Simulation summary

Crystal	Case	Theory	Remark	Result
α-cristobalite SiO2(101) with 4.9 single silanols per nm²	reaction O-AlMe2* + N2H4 → O-AlMe(NHNH2)* + CH4 (co-reactant's ligand exchange; following O-H* + AlMe3 → O-AlMe2* + CH4; the grafted Al is bonded to one O and one OH of the surface), 1.63 nm² cell	r2SCAN+rVV10	-	lower bound on the magnitude of the imaginary frequency at the transition state 713 1/cm
otherwise passivated Si(001)-(2×1):H surface	reaction F* + H* → HF(g) (recombinative desorption) at the two atoms of one dimer (Si-F and Si-H), 2.36 nm² supercell	r2SCAN+rVV10	the saddle may be that of another motion; so low a frequency is only rough	transition-state ν_imag (lower bound) 33 1/cm
otherwise passivated Si(001)-(2×1):H surface	reaction SnH3* + H* → SnH2* + H2(g) (elimination from an adsorbed fragment; the group's H leaves with the other site's H) at the two atoms of one dimer (Ge-SnH3 and Ge-H), 2.36 nm² supercell	r2SCAN+rVV10	so low a frequency is only rough	transition-state ν_imag (lower bound) 76 1/cm
bare β-Si3N4(0001)	reaction Si2Cl6 → SiCl3* + SiCl3* (dissociative adsorption; SiCl3 = trichlorosilyl), 1.50 nm² supercell	r2SCAN+rVV10	so low a frequency is only rough	transition-state ν_imag (lower bound) 165 1/cm